Calculated properties

WC run on Li7TaO6 [No. 146], uniaxial ε_[0001] = +2.4%, ε⊥ = 0 finished: energy relative to the unstrained cell = 2.715 meV/atom, uniaxial stress, positive in tension = 3.784 GPa
r²SCAN+D3(BJ) run on ZnAl2SnO6 [No. 164], +2.4% isotropic strain within the (0001) plane finished: energy relative to the unstrained cell = 12.66 meV/atom, mean in-plane stress, positive in tension = 7.054 GPa
SevenNet-l3i5+D3(BJ) (machine-learned potential) run on Zn6S3Se2Te [No. 156], +0.75% isotropic strain within the (0001) plane finished: energy relative to the unstrained cell = 0.853 meV/atom, mean in-plane stress, positive in tension = 0.817 GPa
MACE-MPA-0 (machine-learned potential) run on LaLuCu2O2Se2 [P4mm], +2% biaxial strain in the (100) plane, other dimensions held finished: energy relative to the unstrained cell = 6.097 meV/atom, mean in-plane stress, positive in tension = 2.727 GPa
PET-OMat-S (machine-learned potential) run on Cr3WSb8 [P422], -3.6% biaxial strain in the (110) plane, other dimensions held finished: energy relative to the unstrained cell = 46.31 meV/atom, mean in-plane stress, positive in tension = -10.24 GPa
DFT-PBEsol run on AgHg2GaTe4 [No. 121], +2.4% isotropic strain within the (001) plane finished: energy relative to the unstrained cell = 4.665 meV/atom, mean in-plane stress, positive in tension = 0.968 GPa
r²SCAN+D3(BJ)-ATM+SOC run on CsMgAgS2 [No. 67], -3% isotropic strain within the (010) plane finished: energy relative to the unstrained cell = 8.686 meV/atom, mean in-plane stress, positive in tension = -1.798 GPa
PET-OMAD-S+D3(BJ) (machine-learned potential) run on trigonal Se [No. 152], under biaxial strain of -3% in the (0001) plane, other dimensions fixed (remark: doubtful: it relaxed to a cell whose proportions differ from the given one's by over 8%) finished: energy relative to the unstrained cell = 11.60 meV/atom, mean in-plane stress, positive in tension = -3.115 GPa